First-principles data

(101) surface of α-cristobalite SiO2 with a single-silanol density of 4.9 nm⁻², etch step (*O)2Si(OH)2 + H2O(g) → (*O)Si(OH)3 + *OH (H2O breaking the Si-O back bond; once the site has reacted with 1 H2O), supercell cross-section 1.63 nm²; HSE06-D3(BJ)//r²SCAN+rVV10 with a ωB97M-V cluster correction (remark: not checked against measurements); adsorption energy before reaction (negative if bound): -0.72 eV; reaction energy (from the separated reactants to the product): -0.16 eV
H/Si(001)-(2×1) with unrebonded SB-type steps, reaction SiCl4(g) + H* → SiCl3* + HCl(g) (exchange with a surface group; the two bonds swap partners) at a surface Si atom at a step's edge, periodic surface cell, 4.73 nm²; RPBE//r²SCAN+rVV10 (remark: not checked against measurements); adsorption energy before reaction (negative if bound): 0.18 eV; reaction energy (from the separated reactants to the separated products): 1.49 eV; reaction energy (from the separated reactants to the adsorbed products, before desorption): 1.57 eV; desorption energy of the gaseous product: -0.08 eV